First-principles data

| crystal | symmetry | case | method | shear modulus [GPa] | Young's modulus [GPa] |
|---|---|---|---|---|---|
| rock salt thorium mononitride | - | - | r2SCAN meta-GGA | 91 | 236 |
| Au₂GdGe₂La | P3m1 | - | r2SCAN meta-GGA | 44.7 | 115 |
| Be₂Mo₂Zr | P4/mbm | - | r2SCAN meta-GGA | 110 | 272 |
| CaPdSb | P6₃/mmc | - | r2SCAN meta-GGA | 22 | 58 |
| ThNi2Al3 | P6/mmm | - | r2SCAN meta-GGA | 83.7 | 207 |
| Eu₂Ir₃PtSi₄ | P4̄m2 | - | DFT (PBE) | 89 | 219 |
| CsPPt₂ | P4/nmm | - | r2SCAN meta-GGA | 27 | 69 |
| Li5Yb2Bi2As | I4mm | - | r²SCAN+rVV10 | 30.4 | 72.3 |
| V3B | Pm-3n | - | r2SCAN meta-GGA | 91 | 237 |
| Cr3P3N8 | R-3m | - | DFT (PBE) | 205.3 | 491 |
| Yb2AgAuSb2 | P3m1 | no spin | r2SCAN meta-GGA | 27 | 71 |
| CIY₂ | P6₃/mmc | - | r2SCAN meta-GGA | 51 | 124 |
| SrIrPtSnSi | P4/nmm | - | r2SCAN meta-GGA | 60 | 155 |
| Au₂Be₂CuIr | P4/mmm | - | r2SCAN meta-GGA | 64 | 172 |
| BiNa₂Sb | P2₁/c | - | r²SCAN+rVV10 | 8.3 | 21.9 |
| GeHfPt₂ | P6₃/mmc | - | r2SCAN meta-GGA | 58 | 159 |
| BaPb₅Ti₃ | P6/mmm | ISPIN = 1 | r2SCAN meta-GGA | 31 | 80 |
| F₇GdZr | P2₁ | - | r2SCAN meta-GGA | 30 | 74 |
| Ag2ZnSe2 | P21 | - | r²SCAN+rVV10 | 14 | 39 |
| antiperovskite BInSc₃ | - | - | DFT (PBE) | 55 | 134 |
| cubic rubidium cadmium chloride | Pm3̄m | - | r2SCAN meta-GGA | 16 | 42 |
| CaFe₂P₂ | I4/mmm | - | r2SCAN meta-GGA | 40.2 | 99 |
| O3-type potassium chromite | - | - | r2SCAN meta-GGA | 80 | 199 |
| CrMnB4 | P-6m2 | - | DFT (PBE) | 211.4 | 504 |